Simulation summary

## Hf0.5Zr0.5O2 in the polar orthorhombic Pca2_1 structure with Al replacing 3.12% and Y replacing 3.12% of the cations, charge-balanced by vacancies on 1.56% of the O sites, fully relaxed, one Hf15Zr15AlYO63 special quasirandom structure (SQS), single-domain, x_1 along the long axis and x_3 along P, with P referenced to fluorite
DFT (LDA) results
remark: not checked against measurements
piezoelectric constant e33: -1.59 C/m²
piezoelectric constant e31: -1.20 C/m²
piezoelectric constant e32: -1.48 C/m²
piezoelectric constant e15: -0.10 C/m²
piezoelectric constant e24: 0.83 C/m²

## free pair of neutral neon and gallium atoms, collision: head-on, energy: CM frame, electronic state: lowest found
scalar-relativistic CCSD(T) results
remark: not checked against measurements
distance of closest approach (at 3000 eV): 0.2782 Å

## a-HfO2 with an OH site density of 6.7 sites/nm², reaction O-H* + HfCpCl3 → O-HfCl3* + CpH (HfCpCl3 = trichloro(cyclopentadienyl)hafnium), at a gas pressure of 10 Pa, in a 1.19 nm² simulation cell
transition-state theory on optB88-vdW//r2SCAN+rVV10 results
remark: r2SCAN+rVV10 missed its lab check on sticking probabilities; one patch of a glass that a learned potential made
log10 of the net rate per site in s⁻¹, ignoring competing reactions (150 °C): 3.0
log10 of the net rate per site in s⁻¹, ignoring competing reactions (250 °C): 4.0
log10 of the net rate per site in s⁻¹, ignoring competing reactions (350 °C): 4.1
log10 of the net rate per site in s⁻¹, ignoring competing reactions (450 °C): 4.0

## β-silicon nitride, Si-site vacancy, net spin moment: 0 μB for charge -2, 1 μB for charge -3
hybrid DFT (HSE06) results
transition level above valence band (-2/-3): 3.04 eV
transition level below conduction band (-2/-3): 2.73 eV

## the Rh vacancy on Si-terminated MnP-type RhSi(011), ideal cut, lowest-energy termination
DFT (r2SCAN) results
remark: this method missed its lab check on pure metals' adatoms; a lower path may exist
migration barrier (along [100]): 2.02 eV
activation energy of diffusion, formation plus migration (along [100], stoichiometric crystal at 300 °C): 3.42 eV
migration barrier (across [100]): 2.15 eV
activation energy of diffusion, formation plus migration (across [100], stoichiometric crystal at 300 °C): 3.56 eV

## InGaZnO4 quenched into the amorphous state at 3 K ps⁻¹, In atom (neighbours O at 2.06, 2.15, 2.23, 2.25, 2.27 and 2.33 Å; nearest metal Ga at 2.96 Å; 2.87 Å from the defect) at interstitial H (charge 0; as H on metal; nearest metals Zn at 1.7 Å, Ga at 2.2 Å, Ga at 2.7 Å, In at 2.9 Å and Zn at 3.2 Å)
HSE06 on r2SCAN geometries results
remark: a learned potential made the glass; this form is never the stable one in HSE06
net s spin on the atom (in its PAW sphere): -0.002 electrons
net p spin on the atom (in its PAW sphere): -0.002 electrons
net d spin on the atom (in its PAW sphere): 0.000 electrons

## oxidative attack of HO2⁻ on the Si–Si bond of the SiH(SiH3)(OH)–SiH3 cluster model of Si in water, with 3 extra water molecules treated explicitly, 1 mol L⁻¹ etchant, oxidation via a multistep mechanism
LC-ωPBE-D3(BJ)/SMD//B3LYP-D4 results
remark: this method missed its lab check
Gibbs energy barrier at 25 °C (largest rise from the reactants or any minimum reached first): 51.6 kJ/mol
log10 of the Eyring rate per bond in s⁻¹ (25 °C, 1 mol/L of etchant): 3.8

## formation of neutral [Zn(OH)2(H2O)3] plus H2O and H⁺ from the [Zn(OH)(H2O)5]⁺ cation in water
ωB97M-V/SMD//B3LYP-D4 with 12 explicit outer waters results
remark: this method missed its lab check; the method's mean absolute error on like measurements is 1.6 log units
pKa at 25 °C: 9.4
standard Gibbs energy of reaction at 25 °C: 53.7 kJ/mol

## non-crystalline In-Zn oxide of metal composition In:Zn = 1:5, Zn atom (bonded to 4 O; 3.86 Å from the defect) at interstitial H (charge -1; as H on metal; nearest metals Zn at 1.7 Å, Zn at 1.9 Å, Zn at 2.3 Å, Zn at 2.6 Å and Zn at 3.1 Å)
HSE06 on r2SCAN geometries results
remark: such values missed their lab check; a learned potential made the glass; usually not the lowest form at this charge
quadrupole coupling C_Q of ⁶⁷Zn: 29.8 MHz

## Cu2O(100) with a bridging OH density of 5.6 nm⁻², as a model of the native oxide on Cu, HfCl4 adsorbed on a full inhibitor layer of bis(dimethylamino)dimethylsilane (bound by SiMe2(NMe2)2 + H* → SiC4H12N* + C2H7N; 1.4 per nm²), 1.43 nm² supercell
optB88-vdW//r2SCAN+rVV10 results
remark: not checked against measurements
molecular adsorption energy (negative if bound): -1.44 eV

## gas-phase dissociation Mo(CO)2(CNMe)⁺ → Mo(CO)(CNMe) + CO⁺, CNMe: methyl isocyanide
ωB97M-V//ωB97X-D3(BJ) results
remark: not checked against measurements; unsure, as CCSD(T) disagrees; a ground state's spin is unsure
dissociation energy at 0 K: 9.98 eV

## dangling bond of N3≡Ga• type near the SiO2 interface with both polar faces of GaN, distance from interface 1 0.7 Å, within GaN, (0001) Ga-face in contact with SiO2
DFT (r2SCAN) results
remark: one site in one model; the same calculation in HSE06 failed its lab check on Si and SiC
effective correlation energy U (charge 0): 0.76 eV

## SiO2/Si(001) stack, Si atom (bonded to 4 Si at 2.38 to 2.47 Å; 0.9 Å into the Si from the interface) in a stack
hybrid DFT (HSE06) results
remark: one small model of the interface
intrinsic-atomic-orbital (IAO) charge of Si (ground state): -0.12 e

## an isolated pair of neutral Ba and Au atoms, lowest electronic state found, classical scattering by the repulsive part of the potential, Ba striking Au at rest, by laboratory energy
scalar-relativistic r2SCAN results
remark: not checked against measurements
nuclear stopping cross section (at 170 eV): 477 eV Å²
nuclear stopping cross section (at 509 eV): 957 eV Å²
nuclear stopping cross section (at 1697 eV): 1890 eV Å²
nuclear stopping cross section (at 5092 eV): 3190 eV Å²

## Au [Fm-3m], Pb on Au's site at the intrinsic stacking fault on (111)
r2SCAN (VASP) results
remark: not checked against measurements
segregation energy (on the site nearest the fault plane, negative if bound): -0.104 eV

## gas-phase reaction Ir(acac)(cod) → Ir(acac) + cod, acac: acetylacetonate, cod: 1,5-cyclooctadiene
a collision-limit estimate on PBE0-D3(BJ) with Lindemann falloff results
remark: not checked against measurements
log10 of an upper bound on the rate constant in s⁻¹ (300 °C, in 100 Pa of N2): -23.9

## amorphous In-Ga-Zn oxide (In:Ga:Zn = 5:1:6), O atom (of a hydroxyl; neighbours Zn at 2.12 Å (which has 4 O), Zn at 2.18 Å (4 O), In at 2.22 Å (5 O); H at 0.972 Å; 0.97 Å from the defect) at interstitial H (charge +1; as a hydroxyl; nearest metals Zn at 2.5 Å, Zn at 2.6 Å, In at 2.7 Å, In at 3.0 Å and Zn at 3.3 Å)
DFT (r2SCAN) results
remark: such values missed their lab check; a learned potential made the glass
quadrupole coupling C_Q of ¹⁷O: -5.94 MHz
field-gradient asymmetry η: 0.48

## interstitial O in amorphous In-Ga oxide (In:Ga = 1:5), at a site where it rests at charge 0 as a peroxide ion, with O bonded to Ga at 2.00 Å, Ga at 2.02 Å, and O bonded to Ga at 1.86 Å, In at 2.52 Å
DD-PBE0 results
remark: a learned potential made the glass; not checked against measurements, and a related check on crystals missed; a single hole may be bound too weakly; one site in one model
transition level below conduction band (0/-1): 1.11 eV
transition level below conduction band (-1/-2): 2.26 eV
transition level above valence band (0/-1): 3.31 eV
transition level above valence band (-1/-2): 2.16 eV

## CaCu5-type Cu5La, J ∥ [0001] on (11-20), single crystal, Fuchs-Sondheimer-type diffuse surfaces with p = 0
r2SCAN + a Boltzmann size-effect model results
remark: not checked against measurements; its bulk resistivity comes from a calculation that missed its lab check; the phonons aren't converged
square-wire resistivity at 295 K (5 nm wide): 22.5 μΩ cm
square-wire resistivity at 295 K (10 nm wide): 18.5 μΩ cm
square-wire resistivity at 295 K (20 nm wide): 16.5 μΩ cm

## In2O3 in the amorphous state, O atom (bonded to 3 In at 2.01 to 2.10 Å), pristine structure from quench run 1
r2SCAN with semicore states results
remark: such values missed their lab check; a learned potential made the glass
quadrupole coupling C_Q of ¹⁷O: 6.38 MHz

## perovskite SrTiO3 with 1 La for Sr and 1 Al for Ti in 4 formula units, lowest arrangement found, (001) film clamped to the lattice of SrVO3, space group P2
DFT-PBEsol results
remark: not checked against measurements; for one orientation of the dopants
lowest zone-center optical phonon (20-atom cell, no LO-TO splitting): 51 cm-1
highest zone-center optical phonon (20-atom cell, no LO-TO splitting): 816 cm-1

## (10-13) TB in MoP (WC structure)
DFT (r2SCAN) results
remark: not checked against measurements
grain boundary energy: 1.444 J/m²
excess volume per area: 0.39 Å

## bare Mo(110) substrate, ordered monolayer of the amine C6H7N (R-NH2 → RNH2*, R = phenyl)
optB88-vdW on rev-vdW-DF2 geometries results
remark: this kind of calculation missed its lab check
packing density with the lowest energy per molecule (out of 3.58, 4.09 and 4.77): 3.58 molecules/nm²

## gas-phase dissociative ionization e⁻ + CdMe2 → CdMe⁺ + CH3 + 2 e⁻
CCSD(T)//ωB97X-D3(BJ) results
remark: not checked against measurements
thermochemical threshold energy at 0 K: 9.72 eV